crystal	symmetry	theory	formation energy [eV/atom]
YCrNbO7	P2/c	r²SCAN+rVV10	-2.7